At the AM05 level, V$_{10}$MnCuSi$_4$ (I$\bar{4}$2m, No. 121) shows a theoretical band gap of 0.00 eV.
At the r2SCAN meta-GGA level, ScTiPd$_6$ (P4/mmm, No. 123) shows a theoretical band gap of 0.00 eV.
According to HSE06 hybrid DFT, the (110) surface of Ir2Co3 (I4/mmm) (7.5 Å film) has a theoretical band gap of 0.00 eV.
According to HSE06 hybrid DFT, Li$_2$PtAl (F$\bar{4}$3m, No. 216) has a theoretical band gap of 0.00 eV.
At the DFT (PBEsol) level, Ba$_2$Au$_4$SiGeS$_4$Se$_4$ (P2, No. 3) shows a theoretical band gap of 0.49 eV.
According to HISS, a sheet of CdI2-type VBr2 (P-3m1) (1 layer) (remark: not the ground state) has a theoretical band gap of 5.21 eV.
According to HSE06 hybrid DFT, LaYMn$_2$Al$_6$ (Fm$\bar{3}$m, No. 225) has a theoretical band gap of 0.00 eV.
According to HSE06 hybrid DFT, TiFe$_2$Zn$_{20}$ (Fd$\bar{3}$m, No. 227) has a theoretical band gap of 0.00 eV.
At the r²SCAN+D3(BJ) level, In$_2$Ga$_2$P$_3$As(0 1 0) surface (Cm, No. 8) (10.1 Å thick film) shows a theoretical band gap of 1.65 eV.
According to HSE06 hybrid DFT, Y$_5$PtAu$_4$(1 0 1) surface (P4/mmm, No. 123) (6.9 Å thick film) has a theoretical band gap of 0.00 eV.
At the DFT (PBEsol) level, NbCrGaC (P6$_3$mc, No. 186) shows a theoretical band gap of 0.00 eV.
At the HSE06 hybrid DFT level, Fe$_7$Ga$_3$ (C2/m, No. 12) shows a theoretical band gap of 0.00 eV.
According to HSE06 hybrid DFT, Mn$_4$Co$_3$Ni (P4/mmm, No. 123) has a theoretical band gap of 0.00 eV.
At the HSE06 hybrid DFT level, Pt$_5$Ni$_4$(1 0 0) surface (C2/m, No. 12) (8.0 Å thick film) shows a theoretical band gap of 0.00 eV.
According to HSE06 hybrid DFT, BaSrAu$_4$(1 0 0) surface (Immm, No. 71) (9.5 Å thick film) has a theoretical band gap of 0.00 eV.
According to HISS, Sc$_6$ZnTe$_2$(10$\bar{1}$0) surface (P$\bar{6}$2m, No. 189) (20.0 Å thick film) has a theoretical band gap of 0.00 eV.
At the HSEsol level, ZrRuPdGa(1 0 0) surface (I$\bar{4}$m2, No. 119) (8.4 Å thick film) shows a theoretical band gap of 0.00 eV.
According to DSH, CsCuCdSe$_2$ (Cmme, No. 67) has a theoretical band gap of 3.57 eV.
At the HSEsol level, the (11-20) surface of KTlI2 (R-3m) (7.4 Å film) shows a theoretical band gap of 3.22 eV.
At the HSE06@PBE level, Cs$_4$TeSe$_5$ (Cm, No. 8) shows a theoretical band gap of 1.56 eV.
According to HSE06 hybrid DFT, NiAl$_2$(1 0 0) surface (I4/mmm, No. 139) (4.0 Å thick film) has a theoretical band gap of 0.00 eV.
At the HSE12+SOC level, the (110) surface of Al2AsBi (I-42d) (10.6 Å film) shows a theoretical band gap of 0.93 eV.
At the HSE06 hybrid DFT level, IrCo$_2$Ni(11$\bar{2}$0) surface (P$\bar{6}$m2, No. 187) (7.8 Å thick film) shows a theoretical band gap of 0.00 eV.
At the r2SCAN meta-GGA level, K$_2$MgGeS$_4$(1 0 0) surface (I$\bar{4}$2m, No. 121) (7.6 Å thick film) shows a theoretical band gap of 3.55 eV.
At the HSE06 hybrid DFT level, Ta$_6$RhPt$_5$(0 0 1) surface (Immm, No. 71) (11.8 Å thick film) shows a theoretical band gap of 0.00 eV.
According to DFT-LDA, Cs2K2Na4TeSe3 (Pm) has a theoretical band gap of 1.59 eV.
At the DFT (PBEsol) level, Sc$_3$NiZn$_2$(1 0 1) surface (P4/mmm, No. 123) (12.3 Å thick film) shows a theoretical band gap of 0.00 eV.
According to TASK, U$_2$PN$_2$(11$\bar{2}$0) surface (P$\bar{3}$m1, No. 164) (7.5 Å thick film) has a theoretical band gap of 0.00 eV.
At the HISS level, the (100) surface of SrAgCu (I-4m2) (8.5 Å film) shows a theoretical band gap of 0.00 eV.
According to HSE06 hybrid DFT, ScSH (P-6m2) has a theoretical band gap of 1.69 eV.
According to HSE06 hybrid DFT, the (110) surface of Li8Pb3 (C2/m) (8.1 Å film) has a theoretical band gap of 0.00 eV.
At the DFT-LDA level, Na$_2$PdSe$_2$ (Cmc2$_1$, No. 36) shows a theoretical band gap of 0.60 eV.